First-principles data

1. ordered W0.5Mo0.5Sb(11-20) slab [P-6m2], 7.1 Å slab: AM05 work function 4.28 eV
2. Mg3Au [P63/mmc], (0001) surface, 8.5 Å film: AM05 work function 3.16 eV
3. SiTi(010) slab [Cmmm], 8.2 Å slab: r²SCAN work function 3.56 eV
4. ordered PtGe0.5Si0.5(100) slab [Pmn2_1], 7.3 Å slab: WC work function 4.75 eV
5. ordered Zr0.5Ti0.5Si2(110) slab [F222], 8.5 Å slab: r²SCAN work function 4.00 eV
6. NbO4Ti, (010) thin film, ~10 Å slab cut parallel to the {110} planes of the tetragonal parent structure: LDA work function 4.43 eV
7. L10 PdAu [P4/mmm], (110) surface, 12.0 Å film: GGA-PBE work function 5.31 eV
8. CrS2(110) slab [I-42d], 7.2 Å slab: LDA work function 5.59 eV
9. As3Cd2I(001) slab [C2/c], 15.6 Å slab: revPBE work function 4.66 eV
10. ordered TiSi0.5Ge0.5(100) slab [C2/m], 4.3 Å slab: GGA-PBE work function 3.64 eV
11. dhcp Au(0001) slab, 4.8 Å slab: GGA-PBE work function 5.50 eV; vs lab value: Au (Fm-3m): work function = 5.1 eV (approximate)
12. ordered Hf0.5Ti0.5GeSi(110) slab [F222], 8.7 Å slab: GGA-PBE work function 3.99 eV
13. arsenopyrite-type RuSbTe(001) slab, 12.1 Å slab: LDA work function 4.94 eV
14. PtNiSi2 [Pmc21], (010) surface, 17.6 Å film: r2SCAN+rVV10+SOC work function 4.80 eV
15. TaW6(001) slab [C2/m], 21.1 Å slab: GGA-PBEsol work function 4.15 eV
16. Cu2GeSe4(101) slab [I-42m], 14.3 Å slab: GGA-PBEsol work function 5.41 eV